When the neutral Se$_{\mathrm{Te}}$ defect (site 1 of 4) in Pb$_4$Sn$_4$Se$_3$Te$_5$ (space group Cm, monoclinic) (relative to the pure elements, supercell of 32 atoms) is calculated with GAM (remark: doubtful: it includes the strain energy of another functional's geometry), the defect formation enthalpy ΔH$_f$ is -0.52 eV.

When BaMgIn$_2$Ga$_2$ (space group P-3m1, trigonal) is calculated with DFT-HSE06 (remark: doubtful: it includes the strain energy of another functional's geometry), the BaMgGa$_4$–BaMgIn$_4$ mixing energy (P6/mmm endmembers as reference) is 21.14 meV per atom.

When Mg substituting for Li (site 2 of 2) in hexagonal LiO (space group P63/mmc) (1 in 16) is calculated with GAM, the net spin magnetic moment per cell is 1 μB and the max. atomic spin moment m$_s$ is 0.149 μB.

We ran SCAN on the neutral V$_{\mathrm{Ni}}$ defect in ZrNi$_4$Ga (space group F-43m, cubic) (supercell size: 24 atoms) and found that its DOS near E$_F$ (about ±0.4 eV) is 0.781 states/eV per atom.